Simulation summary

crystal	symmetry	case	theory	remark	result	observed
HfTi3O8	P-4m2	-	SevenNet-0+D3(BJ) (machine-learned potential)	-	average volume per atom 12.2 A^3/atom	-
Co₂O₈TiW	Amm2	-	PBE	not the ground state	average volume per atom 13.2 A^3/atom	-
B₄Co₃Ni₅	Amm2	biaxially strained by -3% in the (001) plane	PBEsol	-	total magnetic moment per atom 0.14 μB/atom	-
ordered Sc₂Te₁.₅Se₁.₅	-	2D slab	PBE	-	mean nearest-neighbour (NN) spacing 2.731 Å; geometric thickness (center to center of the outermost atoms) 6.795 Å; a 4.017 Å; b lattice parameter 6.971 Å; average first-shell bond length around the Te site 2.937 Å	-
cubic cesium lead bromide	-	under uniaxial strain of +2.4% in the [110] direction	revPBE	-	effective mass of electrons 0.24 m₀	-
SnSiO4	Pc	-1% biaxial strain in the (001) plane	MACE-MPA-0 (machine-learned potential)	-	total energy per atom referenced to zero strain 0.799 meV per atom; average in-plane normal stress (+ tensile, − compressive) -0.774 GPa	-
alpha-cristobalite germanium dioxide	-	biaxially strained by +2% in the (001) plane	optB88-vdW	-	computed Eg^dir 2.988 eV	unstrained GeO2 (rutile, P42/mnm): band gap 4.68 eV
Si2GeSn	Pmm2	+2% biaxial strain in the (001) plane	GFN1-xTB (tight binding)	-	average volume per atom 25.0 A^3/atom	-
ordered MoSe₀.₅Te₁.₅	P3m1	under uniaxial strain of -3% in the [0001] direction	rev-vdW-DF2	-	computed Eg^dir 0.813 eV	-
CdGeNa₂	F-43m	-	r2SCAN+SOC	-	N(E) within ~0.2 eV of EF 0.040 states/eV per atom; arithmetic mean of the Voigt and Reuss shear moduli 19.62 GPa; Hill Young's modulus EH 49.72 GPa; second-order elastic constant C11 55.57 GPa; second-order elastic constant C12 25.58 GPa; second-order elastic constant C44 23.49 GPa	-
C₂N₂Nb₃Ti	P3m1	biaxially strained by -0.5% in the (0001) plane	PBE	-	average volume per atom 10.9 A^3/atom	-
theta-alumina	-	biaxially strained by +3% in the (001) plane	PBEsol	-	lowest optical phonon frequency at Γ (imaginary shown as negative) 185.7 cm^-1	-
Ag₃F₈Li₂Mn	P1	-	r²SCAN	-	largest local spin magnetic moment μ_spin 3.760 μB	-
AlGaIn₂O₆	P-6m2	biaxially strained by -2.25% in the (0001) plane	PBEsol	-	εzz (z normal to the (0001) plane) 1.990 %	-
CTaZr	P3m1	in the TaVC lattice	PBEsol	-	N(E) within ~0.2 eV of EF 0.591 states/eV per atom; mean Fermi speed 4.089 10⁵ m/s	-
CdI₂ (cadmium iodide)	-	2D slab	r²SCAN	-	E_form -0.86 eV per atom	-